r2SCAN+rVV10 run on shorted metal-ferroelectric-metal structure of Pca2_1 Hf0.5Zr0.5O2(001) with Ti-terminated TiN(111) as top and bottom electrodes, 8 cation planes thick, ordered alloy, rock-salt TiN strained to fit the film, abrupt single-domain model, polarization counted from cubic fluorite, polarized from bottom to top, with one added H atom between cation planes 4 and 5 from the bottom, one per 79 Å², neutral cell (remark: not checked against measurements; the film became distorted at an interface) finished: formation energy of the added H (relative to H2 at 0 K, uncorrected) = 2.08 eV, number of electrons that the defect gives the bottom electrode's own atoms (Bader) = 0.03, number of electrons that the defect gives the top electrode's own atoms (Bader) = 0.01, Bader charge of the added H = 0.60 e